Simulation summary

| Compound | Symmetry | System | Functional | Remark | Specific surface energy [J/m²] |
|---|---|---|---|---|---|
| lithium azide (LiN3) | C2/m, monoclinic | (010)-oriented surface, thickness t = 6.6 Å | PET-OMat-S (machine-learned potential) | - | 0.13 |
| SrCuMnTe3 | P21/m | (010) surface, 6.2 Å film | MACE-MPA-0 (machine-learned potential) | - | 0.36 |
| RuCo2Ni2Al5 intermetallic | Cm, monoclinic | (11-20)-oriented surface, thickness t = 6.1 Å | hybrid DFT (HSE06) | doubtful: it includes the strain energy of another functional's geometry | 2.04 |
| calcium niobium bismuth oxide (CaNbBi2O8) | Cmmm, orthorhombic | (010)-oriented surface, thickness t = 3.6 Å | DFT (PBEsol) | - | 1.09 |
| Bi2InS4Cl(010) surface | C2/m, monoclinic | thickness t = 9.7 Å | DFT (r2SCAN) | - | 0.48 |
| bismuth gallium oxide (BiGaO3) | P2_1/c, monoclinic | (001)-oriented surface, thickness t = 7.5 Å | DFT (r2SCAN) | - | 0.45 |
| Rb4SSe(101) surface | P4/mmm, tetragonal | thickness t = 9.0 Å | hybrid DFT (HSE06) | - | 0.15 |
| Nb8Mn intermetallic | I4/mmm, tetragonal | (100)-oriented surface, thickness t = 19.3 Å | optB88-vdW | doubtful: it includes the strain energy of another functional's geometry | 2.57 |
| yttrium ruthenium silicide (YRuSi) | P4/nmm, tetragonal | (100)-oriented surface, thickness t = 6.2 Å | HISS | doubtful: it includes the strain energy of another functional's geometry | 1.96 |
| zirconium antimonide (ZrSb) | Cmcm, orthorhombic | (010)-oriented surface, thickness t = 5.2 Å | DFT (LDA) | doubtful: it includes the strain energy of another functional's geometry | 1.13 |
| cadmium zinc selenide (CdZn2Se3) | Cc, monoclinic | (010)-oriented surface, thickness t = 12.3 Å | r2SCAN+D4 | - | 0.49 |
| Tl3ClBr2(010) surface | Immm, orthorhombic | thickness t = 13.0 Å | DFT (PBEsol) | - | 0.08 |